{"compound": "clean Ge(001)-2×1", "system": "reaction Si4H10(g) → Si2H5* + Si2H5* (dissociative adsorption; the two halves go to facing atoms of two dimer rows) at whichever two nearby dimer atoms give the lowest path (bare Ge and bare Ge), 2.56 nm² cell", "method": "rev-vdW-DF2//r2SCAN+rVV10", "remark": "r2SCAN+rVV10 missed its lab check on barriers; a lower path may exist", "transition-state energy relative to the adsorbed state [eV]": 0.90, "transition-state energy relative to the separated reactants [eV]": 0.16, "ΔE‡_rev [eV]": 1.63, "overall barrier height, largest energy difference between any state and a later, higher one [eV]": 0.90}
{"compound": "α-cristobalite SiO₂(101) surface with 4.9 single silanol groups/nm²", "system": "reaction Mg-O-H* + AlMe3 → Mg-O-AlMe2* + CH4 (next cycle's ligand exchange; following O-H* + MgCp2 → O-Mg(C5H5)* + CpH and then O-Mg(C5H5)* + H2O → O-Mg(OH)* + CpH; the grafted Mg is bonded to two O and one OH of the surface), 1.63 nm² supercell", "method": "r2SCAN+rVV10", "remark": "this method missed its lab check on barriers; other bonds change too; the reference surface relaxed to a lower form; the starting fragment isn't quite the equation's; the surface rearranged as it relaxed", "transition-state energy above the adsorbed reactants [eV]": 1.12}